{"compound": "Fe3AlN4", "space_group": "#160", "system": "+1.2% biaxial strain in the (0001) plane", "method": "DFT (PBEsol)", "remark": "doubtful", "total magnetic moment per atom [μB/atom]": 0.0}